Computed values

Y5Pd2In (I4/mcm) by r2SCAN → n(In 5p) per atom summed over filled states 2.8, occupied In 5p band centre relative to EF -1.57 eV
tetragonal AlGaLi₂S₄ (I4̄) by r2SCAN → ηQ(S) 0.89, absolute value of the nuclear quadrupole coupling constant of sulfur 14.9 MHz, highest NQR transition frequency for S 8.39 MHz
monoclinic AgBr₅ (P2₁/m) by r²SCAN+rVV10 → b-axis electron effective mass 0.84 m₀, me* at 10° from [101̄] 2.3 m₀, me* at 4° from [101] 5.4 m₀
Rb3Mn2PdCl9 (P-3m1) by r²SCAN+U+rVV10 → net spin moment 0.0 μ_B/atom
monoclinic SnAg₂BaF₈ (P2/m) by r²SCAN shifted to the HSE06 gap → n∞ 1.56, ε∞ 2.44, 589 nm refractive index 1.58, long-wavelength Δn 0.017, birefringence at 589 nm 0.017, Abbe number Vd 55
tetragonal Pd₅Mg₄Sc (P4/mmm) by r2SCAN → incompressibility 106 GPa
cubic MnCu₃LiS₄ (P4̄3m) by r2SCAN → n(Cu 3d) per atom summed over filled states 9.6, occupied Cu 3d band centre relative to EF -2.44 eV, n(Mn 3d) per atom summed over filled states 5.5, occupied Mn 3d band centre relative to EF -2.96 eV, n(S 3p) per atom summed over filled states 4.9, occupied S 3p band centre relative to EF -3.83 eV
trigonal RuAcNaH₆ (P3m1) by r2SCAN → energy above hull (E_hull) 0.0 meV atom⁻¹, cohesive energy per atom 3.28 eV per atom, density ρ 5.88 g/cm3, formation enthalpy with spin-orbit coupling -0.509 eV per atom
Sc4Rh2CuZn (R-3m) by r2SCAN → n(Zn 3d) per atom summed over filled states 9.9, occupied Zn 3d band centre relative to EF -7.46 eV
rhombohedral GaCo₄Fe₂Si (R3̄m) by r2SCAN → hyperbolic bandwidth 0.00 eV, average interband ε₂ between 800 and 2500 nm 5.9
orthorhombic Co₃Y₂Ge₄ (Cmce) by r2SCAN → average volume of yttrium atoms by Bader partitioning 14.4 Å³, average volume of cobalt atoms by Bader partitioning 13.8 Å³, average volume of germanium atoms by Bader partitioning 18.3 Å³
aluminate sodalite Al₆Cd₄O₁₂Te by r2SCAN → E_form -2.5 eV per atom
monoclinic K₂Rb₃AtO₆ (C2/m) by r2SCAN → splitting of the top two valence bands 0.00 eV
orthorhombic ZrAgKSe₃ (Cmcm) by r2SCAN → r2SCAN band gap before spin-orbit correction 0.67 eV
SrMoMnP2 (I-4m2) by r2SCAN → ρ × λ (worst axis) 41.7 ×10⁻¹⁶ Ω m², current spin polarisation P -32 %
monoclinic InY₅ (Cm) by r2SCAN → volume 31 Å^3/atom